First-principles data

Within ωB97X-D3(BJ), the transition state of the gas-phase reaction HfCp2Cl2 + Si(OH)(NH2)3 → Hf(OSi(NH2)3)Cp2Cl + HCl (singlet path; second reactant: a molecular model of a silanol on nitride; surface modeled: silicon nitride) is found to have a breaking Hf–Cl bond length of 3.38 angstrom, a MBO(Hf–Cl) for the breaking bond of 0.36, a breaking H–O bond length of 1.06 angstrom, a MBO(H–O) for the breaking bond of 0.62, a d(Hf–O) of the forming bond of 2.12 angstrom and a Mayer bond order (MBO) of the Hf–O bond being formed of 0.58.
the gas-phase reaction Hf(hmds)(OMe)3 → Hf(OMe)3 + hmds (hmds: bis(trimethylsilyl)amido) was studied in a collision-limit estimate on PBE0-D3(BJ) (remark: not checked against measurements), where its upper-limit estimate of log10(k_∞ / s⁻¹) at T = 200 °C equals -27.6, its upper-limit estimate of log10(k_∞ / s⁻¹) at T = 300 °C equals -18.8 and its upper-limit estimate of log10(k_∞ / s⁻¹) at T = 400 °C equals -12.7.
the cleavage of the B–O bond in the [B(OH)3-OH]⁻ anion by aqueous HF (3 further explicit waters, etchant at 1 mol/L, dissociative path) was studied in LC-ωPBE-D3(BJ)/SMD//B3LYP-D4 (remark: this method missed its lab check), where its ΔG of the reactant complex vs. separated reactants (25 °C) equals 5.9 kJ mol⁻¹, its Gibbs energy of the first transition state relative to the separated reactants (B-O breaks, 25 °C) equals 14.7 kJ/mol, its G_INT − ΣG(isolated reactants) at 25 °C for the bond-broken intermediate with the vacated site unoccupied equals -22.0 kJ mol⁻¹, its ΔG‡(TS2) with respect to the separated reactants for B–F bond formation at 25 °C equals 7.1 kJ mol⁻¹ and its Gibbs free energy change from the separated reactants to the product complex at 25 °C equals -20.7 kJ mol⁻¹.
Within r²SCAN+rVV10, acetic acid adsorbed on amorphous SiO2 with 4.1 OH per nm² (coverage 0.69 per nm², intact) (remark: this method missed its lab check; one small patch, and a learned potential made the glass; the surface is metastable, as it has a lower form) is found to have an energy of adsorption, negative when adsorption is favorable of -1.10 eV.
B interstitial at the (111) intrinsic stacking fault in elemental silver in Fm-3m was studied in RPBE on rescaled r²SCAN geometries (VASP) (remark: not checked against measurements), where its segregation energy for the most stable site in the planar fault, with negative values meaning binding equals -0.098 eV.
Si (Fd-3m) with Sb on 3.12% of the Si sites (1.5×10²¹ cm⁻³) (periodic array of neutral dopants, at the undoped r2SCAN lattice) was studied in r²SCAN (remark: not checked against measurements), where its calculated shift in band-gap energy when only the dopants' lattice strain is included equals 0.026 eV.
Within B2GP-PLYP-D3(BJ)//ωB97X-D3(BJ), gaseous As(OEt)3 (name: triethoxyarsine) (remark: not checked against measurements) is found to have a vertical ionization potential of 9.44 eV and an AIE of 8.63 eV.
A Ga atom (bonded to 4 O at 1.83 to 1.87 Å) in amorphous InGaZnO_x (In/Ga/Zn molar ratio 1/2/1) (defect-free, quenched sample 2) was studied in r²SCAN (remark: such values missed their lab check; a learned potential made the glass), where its C_Q(⁷¹Ga) equals -14.9 MHz and its quadrupole asymmetry parameter η equals 0.74.
Within r²SCAN, a Ga atom (bonded to 4 O; 2.37 Å from the defect) at interstitial H (charge -1; as a hydroxyl; nearest metals Ga at 2.4 Å, In at 2.6 Å, In at 2.7 Å, In at 2.8 Å and In at 3.2 Å) in amorphous InGaZnO_x (In/Ga/Zn molar ratio 4/1/1) (remark: such values missed their lab check; a learned potential made the glass; metals trap two of the electrons, and in HSE06 such forms are almost never as stable as charge +1; includes a lasting rearrangement of the glass; the sign means little, as η is near 1) is found to have a C_Q(⁷¹Ga) of -18.2 MHz and a quadrupole asymmetry parameter η of 1.
Within HSE06, F-doped amorphous In-Zn-O (one F_O, In:Zn = 5:1) (at an O site originally bonded to Zn at 1.97 Å, Zn at 2.01 Å, In at 2.16 Å, In at 2.18 Å) (remark: a learned potential made the glass; not checked against measurements; one site in one model) is found to have a reaction energy for filling the oxygen vacancy with ½F2 (charge state 0 → +1, Fermi level at the CBM, negative if favorable) of -5.44 eV and a reaction energy for filling the oxygen vacancy with ½F2 (charge state +2 → +1, Fermi level at the CBM, negative if favorable) of -4.16 eV.
Within PBE0-D3(BJ)//ωB97X-D3(BJ), dissociative ionization of gaseous WF5(OH) into WF4(OH) + F⁺ + 2 e⁻ by electron impact (remark: not checked against measurements) is found to have a 0 K thermochemical threshold energy of 22.14 eV.
Within PBEsol + spin-orbit coupling + Landauer transport, Al at the Σ3 (112)[1-10] symmetric tilt grain boundary in fcc Ir (substituting for Ir, 2.76 solute atoms per nm²) (remark: the same calculation in r2SCAN missed its lab check on pure metals' clean boundaries; may not be converged) is found to have an excess specific resistance relative to the clean boundary of 0.125 fΩ m², a Sharvin-corrected specific resistance of 0.727 fΩ m², a mean probability of electron backscattering at the interface of 58.0 % and an area-normalised Landauer conductance, G/A of 0.7983 ×10¹⁵ S/m².
A gallium–oxygen divacancy (Vac_Ga–Vac_O) in indium gallium zinc oxide in P2/m (with its cations ordered, on the O site with 2 Ga + 2 Zn neighbours at a mean 2.03 Å, net spin 1 μB at charge +2 and 2 μB at charge +1, in a metastable form at charge +1) was studied in HSE06 (remark: one charge is never the lowest (negative U); one charge would lose its carrier to a band), where its trap level E_t − E_v (2+/+) equals 3.03 eV and its trap depth E_c − E_t (2+/+) equals -0.01 eV.
Within r²SCAN+rVV10, a surface O atom (bonded to H and 2 Zn; accepting an H bond from O; 0.1 Å above the adsorbate-free surface's top heavy atom) beside reacted EtOH (split into C2H5O (on Zn) and H (on O)) on hydroxylated wurtzite ZnO(0001) surface with 5.6 OH per nm² in bridge sites (coverage 0.92 per nm²) (remark: the slab has an unscreened polarization field; other products may be lower) is found to have a d(O–H) of 0.96 angstrom, a shortest O–Zn bond length of 2.08 angstrom, a maximum bond distance r_max(O–Zn) of 2.10 angstrom and an acceptor···H separation in the H bond accepted from O–H of 1.76 angstrom.
Ta-doped 2H-MoS2 (P63/mmc) with 2% of Mo sites substituted (3.7×10²⁰ cm⁻³) (bulk layered crystal, periodic array of neutral dopants, at the undoped r2SCAN+rVV10 lattice, no spin-orbit coupling) was studied in LAK on r²SCAN+rVV10 geometries (remark: not checked against measurements), where its number of free holes per dopant atom equals 1.
Within PBEsol, randomly placed B atoms on Si sites in NiSi2 in Fm-3m (2.9 per 100 lattice sites, or 4% of the Si sites) is found to have a DOS at E_F of 0.25 states/(eV atom).
Ir(CH3)F5 adsorbed on Al/Ir-terminated IrAl(110) was studied in rev-vdW-DF2 (remark: this method missed its lab check), where its ΔE_form (ref. Ir(s), CH4(g), HF(g), H2(g)) equals 2.03 eV.
the gas-phase dissociation RhCp(CO)(SMe2)⁻ → Rh(CO)(SMe2)⁻ + Cp was studied in ωB97M-V//ωB97X-D3(BJ) (remark: not checked against measurements), where its 0 K dissociation energy equals 2.63 eV.
the reactant complex of the gas-phase ligand exchange Cu(Me-amd) + BH3 → CuH + BH2N(C(CH3)(NCH3))(CH3) (singlet; Me-amd: N,N'-dimethylacetamidinate) was studied in ωB97X-D3(BJ), where its r(Cu–N) of the scissile bond equals 1.94 angstrom, its MBO(Cu–N) for the bond broken during the reaction equals 1.05, its r(B–H) of the scissile bond equals 1.31 angstrom, its MBO(B–H) for the bond broken during the reaction equals 0.55, its r_Cu–H (bond formed during the reaction) equals 1.62 angstrom and its Mayer bond order of the Cu–H bond formed in the reaction equals 0.40.
the reaction of adsorbed HI with adsorbed O to give adsorbed OH and adsorbed I on the Si-terminated (110) surface of Mo3Si was studied in RPBE//rev-vdW-DF2, where its E_act vs. separately adsorbed reactants equals 0.01 eV.
vacant O site near the boundary between non-crystalline Al2O3 and non-crystalline SiO2 (5.2 Å into the amorphous Al2O3 from interface 1, at a site bonded to 4 Al) was studied in HSE06 (remark: one site in one model; the glass itself may hold the carrier; not converged with the cell's size; this method missed its lab check), where its thermodynamic transition level ε(0/-2) relative to the valence band maximum of amorphous Al2O3 equals 5.05 eV, its depth of the (0/-2) defect level below the conduction band edge of amorphous Al2O3 equals 0.39 eV, its thermodynamic transition level ε(0/-2) relative to the valence band maximum of amorphous SiO2 equals 5.56 eV and its depth of the (0/-2) defect level below the conduction band edge of amorphous SiO2 equals 1.91 eV.
the CH2NH adsorbate on the mixed molybdenum/nitrogen termination of beta-Mo2N(001) was studied in detailed balance with unit sticking on rev-vdW-DF2 (remark: this method missed its lab check on binding energies), where its log₁₀ of the desorption rate coefficient in s⁻¹ at 200 °C equals -8.9, its log₁₀ of the desorption rate coefficient in s⁻¹ at 300 °C equals -4.2 and its log₁₀ of the desorption rate coefficient in s⁻¹ at 400 °C equals -1.0.
The reaction O-[C4H12NSi]* + Ru(EtCp)2 → O-Ru(EtCp)* + [C4H12NSi]EtCp* (Ru(EtCp)2 = bis(ethylcyclopentadienyl)ruthenium) at a full inhibitor layer of bis(dimethylamino)dimethylsilane (bound by SiMe2(NMe2)2 + H* → SiC4H12N* + C2H7N; 2.0 per nm²), less one molecule per cell, on non-crystalline TiO2 with 4.1 surface OH groups per square nanometer (1.46 nm² cell, gas at 10 Pa) was studied in transition-state theory on HSE06-D3(BJ)//r²SCAN+rVV10 (remark: not checked against measurements; an unconfirmed saddle; one patch of a glass that a learned potential made; the product can fall back, so it assumes a further step that takes 1 s; with estimated vibrations), where its lg(r_net / s⁻¹) per site, competing pathways excluded, T = 150 °C equals -38.7, its lg(r_net / s⁻¹) per site, competing pathways excluded, T = 250 °C equals -34.1 and its lg(r_net / s⁻¹) per site, competing pathways excluded, T = 350 °C equals -31.0.
delta-Al3Pd2 (r2SCAN structure) was studied in LAK, where its Fermi velocity averaged over the Fermi surface equals 10.5 ×10⁵ m/s.